{"compound": "AuClIK", "space_group": "R3m", "method": "GGA-PBEsol", "conduction-band effective mass [mₑ]": 0.58}
{"compound": "NaSr2AsO", "space_group": "P4/mmm", "method": "WC", "conduction-band effective mass [mₑ]": 0.19}
{"compound": "FrBr2", "space_group": "C2/m", "method": "TASK", "remark": "doubtful", "conduction-band effective mass [mₑ]": 1.66}
{"compound": "AsRh4Sb3Se4", "space_group": "R3", "method": "optB86b-vdW", "conduction-band effective mass [mₑ]": 0.33}
{"compound": "Li2MgSb2Zn", "space_group": "P-4m2", "method": "r²SCAN", "remark": "doubtful", "conduction-band effective mass [mₑ]": 0.16}
{"compound": "Ag2GeHgS2Te2", "space_group": "C2", "method": "r²SCAN", "conduction-band effective mass [mₑ]": 0.07}
{"compound": "AsBe4Na4P3", "space_group": "Imm2", "method": "r²SCAN", "remark": "doubtful", "conduction-band effective mass [mₑ]": 0.56}
{"compound": "Ba4Se3Sr2Te3", "space_group": "P-1", "method": "r²SCAN", "remark": "doubtful", "conduction-band effective mass [mₑ]": 0.40}
{"compound": "AlNbO4", "space_group": "F-43m", "method": "r2SCAN-L", "conduction-band effective mass [mₑ]": 2.57}
{"compound": "BiCaO6SbTi", "space_group": "R3", "method": "r²SCAN", "remark": "doubtful", "conduction-band effective mass [mₑ]": 2.22}
{"compound": "Al6AsP3Sb2", "space_group": "P1", "method": "DFT-LDA", "conduction-band effective mass [mₑ]": 0.32}
{"compound": "Al2CaO6Ti", "space_group": "R-3", "method": "mTASK", "remark": "doubtful", "conduction-band effective mass [mₑ]": 2.98}
{"compound": "Cu2NiO4Si", "space_group": "P2/m", "method": "PBEsol+U", "conduction-band effective mass [mₑ]": 0.61}
{"compound": "H3Li3P2", "space_group": "Pm", "method": "r2SCAN+D4", "remark": "doubtful", "conduction-band effective mass [mₑ]": 0.57}
{"compound": "NPPt", "space_group": "P213", "method": "MS-PBEl", "conduction-band effective mass [mₑ]": 0.47}
{"compound": "BaS3Sn2", "space_group": "C2/c", "method": "r²SCAN", "conduction-band effective mass [mₑ]": 0.68}